| Compound | Symmetry | Case | Functional | Remark | Result |
|---|---|---|---|---|---|
| Co<sub>8</sub>Ge<sub>5</sub>Si<sub>3</sub> | R3 | Zn dopant on a Co site (Zn<sub>Co</sub>) (site 4 of 4), substitution level 1/16 | HSE06 hybrid DFT | - | density of states within about 0.4 eV of the Fermi level 0.243 states/eV per atom |
| SnSi<sub>7</sub>C<sub>2</sub> | Cm | neutral Li interstitial defect (Li<sub>i</sub>), supercell of 30 atoms | rev-vdW-DF2 | - | density of states within about 0.4 eV of the Fermi level 0.115 states/eV per atom |
| Ag<sub>2</sub>Cu<sub>3</sub>Al<sub>8</sub> | Cmmm | neutral Al monovacancy (V<sub>Al</sub>) (10-fold site), supercell of 26 atoms | HISS | - | density of states within about 0.4 eV of the Fermi level 0.215 states/eV per atom |
| VTa<sub>2</sub>NbC<sub>4</sub> | R3m | - | r2SCAN+SOC | - | density of states within about 0.4 eV of the Fermi level 0.388 states/eV per atom |
| Pd3PtZn2 | P4/mmm | - | HSEsol | - | density of states within about 0.4 eV of the Fermi level 0.342 states/eV per atom |
| Nb<sub>7</sub>Pt | R-3m | Pd dopant on a Pt site (Pd<sub>Pt</sub>), substitution level 1/4 | DFT (PBEsol) | - | density of states within about 0.4 eV of the Fermi level 0.830 states/eV per atom |
| AuAl<sub>7</sub> | Fm-3m | neutral Al monovacancy (V<sub>Al</sub>) (next to 10 Al and 2 Au), supercell of 64 atoms | r2SCAN meta-GGA | doubtful | density of states within about 0.4 eV of the Fermi level 0.375 states/eV per atom |
| Nb<sub>4</sub>ZnC<sub>2</sub>P | P-6m2 | Au dopant on a Zn site (Au<sub>Zn</sub>), substitution level 1/4 | HSE06 hybrid DFT | - | density of states within about 0.4 eV of the Fermi level 0.242 states/eV per atom |
| Ti<sub>2</sub>FeRh<sub>5</sub>B<sub>2</sub> | P4/mbm | - | r2SCAN meta-GGA | - | density of states within about 0.4 eV of the Fermi level 0.648 states/eV per atom; spin polarisation near the Fermi level -5.66 %; largest spin moment on one atom 3.388 μB |
| SnGe7 | Pm | P substituting for Ge (site 14 of 14), 7.14% P | r2SCAN+rVV10 | - | density of states within about 0.4 eV of the Fermi level 0.181 states/eV per atom |
| SrNiCuSi | P-6m2 | - | HSE06 hybrid DFT | - | density of states within about 0.4 eV of the Fermi level 0.391 states/eV per atom |
| TaPd | P4/nmm | W dopant on a Pd site (W<sub>Pd</sub>), W doping level: 6.25% | HSE06 hybrid DFT | - | density of states within about 0.4 eV of the Fermi level 0.402 states/eV per atom |
| Mg<sub>3</sub>Pt<sub>4</sub>Zn | I4/mmm | neutral Zn monovacancy (V<sub>Zn</sub>), supercell of 32 atoms | r2SCAN meta-GGA | - | density of states within about 0.4 eV of the Fermi level 0.233 states/eV per atom |
| ZrTaMo<sub>2</sub>S<sub>8</sub> | Pmm2 | W dopant on a Mo site (W<sub>Mo</sub>) (site 1 of 2), substitution level 1/4 | HSE06+D3(BJ) | - | density of states within about 0.4 eV of the Fermi level 0.294 states/eV per atom |
| In<sub>3</sub>As<sub>2</sub>Sb | P-3m1 | - | DFT (PBEsol) | - | density of states within about 0.4 eV of the Fermi level 0.490 states/eV per atom |
| Fe<sub>8</sub>Al | I4/mmm | Pt dopant on a Fe site (Pt<sub>Fe</sub>) (next to 1 Al and 13 Fe), substitution level 1/24 | HSEsol | - | density of states within about 0.4 eV of the Fermi level 0.384 states/eV per atom; spin polarisation near the Fermi level -45.21 %; net spin moment of the cell 65.49 μB; largest spin moment on one atom 3.063 μB |
| VRh | P4/mmm | - | BEEF-vdW | - | density of states within about 0.4 eV of the Fermi level 1.125 states/eV per atom |
| Cu<sub>3</sub>AsS<sub>4</sub> | P-43m | Sn dopant on a S site (Sn<sub>S</sub>), substitution level 1/16 | DFT-LDA | - | density of states within about 0.4 eV of the Fermi level 0.324 states/eV per atom |
| Pt4SSe7 | P3m1 | Rh substituting for Pt (site 4 of 4), 1 in 12 | OFR2 | - | density of states within about 0.4 eV of the Fermi level 0.184 states/eV per atom |
| W<sub>2</sub>TiSi<sub>2</sub>C<sub>5</sub> | P3m1 | Sb dopant on a Si site (Sb<sub>Si</sub>) (site 2 of 2), substitution level 1/8 | r2SCAN meta-GGA | - | density of states within about 0.4 eV of the Fermi level 0.359 states/eV per atom |
| W<sub>2</sub>As<sub>3</sub> | C2/m | - | DFT (PBEsol) | - | density of states within about 0.4 eV of the Fermi level 0.394 states/eV per atom |
| VTaCSi | P-3m1 | neutral interstitial Ta (Ta<sub>i</sub>), supercell of 32 atoms | DFT (PBEsol) | - | density of states within about 0.4 eV of the Fermi level 0.482 states/eV per atom |
| La3Pd4Ga4 | Immm | - | optB88-vdW | - | density of states within about 0.4 eV of the Fermi level 0.728 states/eV per atom |
| cubic titanium trialuminide | - | Fe dopant on an Al site (Fe<sub>Al</sub>), substitution level 1/24 | PBEsol+SOC | - | density of states within about 0.4 eV of the Fermi level 0.522 states/eV per atom; largest spin moment on one atom 1.533 μB; largest orbital moment on one atom, in size 0.065 μB |
| Au<sub>2</sub>Cu<sub>3</sub>InSn<sub>6</sub> | Cm | neutral Sn monovacancy (V<sub>Sn</sub>) (next to 2 Au, 3 Cu, 1 In and 3 Sn), supercell of 36 atoms | r2SCAN meta-GGA | - | density of states within about 0.4 eV of the Fermi level 0.367 states/eV per atom |
| PdW15 | R-3m | far pair | vdW-DF3-opt1 | - | density of states within about 0.4 eV of the Fermi level 0.602 states/eV per atom |
| Y<sub>3</sub>Ru<sub>2</sub>Al<sub>9</sub> | Immm | neutral Al monovacancy (V<sub>Al</sub>) (8-fold site), supercell of 28 atoms | DFT (PBEsol) | doubtful: the average over energy may be far from the value at the Fermi level itself, and can even change the other way | density of states within about 0.4 eV of the Fermi level 0.529 states/eV per atom |
| Ru<sub>2</sub>GeSn | P4/mmm | neutral Sn-on-Ge antisite (Sn<sub>Ge</sub>), supercell of 32 atoms | TM | - | density of states within about 0.4 eV of the Fermi level 0.302 states/eV per atom |
| Au<sub>4</sub>AgCu<sub>2</sub>Sn<sub>5</sub> | P3m1 | - | DFT-LDA | - | density of states within about 0.4 eV of the Fermi level 0.383 states/eV per atom |
| CuIn | P4/mmm | - | r2SCAN meta-GGA | - | density of states within about 0.4 eV of the Fermi level 0.324 states/eV per atom |
| CuAu<sub>5</sub>Ag<sub>2</sub>In<sub>6</sub>Sn<sub>2</sub> | Fmm2 | - | r2SCAN meta-GGA | doubtful | density of states within about 0.4 eV of the Fermi level 0.305 states/eV per atom |
| Pd<sub>14</sub>ZnAs | Amm2 | neutral Zn-on-Pd antisite (Zn<sub>Pd</sub>) (site 2 of 7), supercell of 32 atoms | HSE06 hybrid DFT | - | density of states within about 0.4 eV of the Fermi level 0.638 states/eV per atom |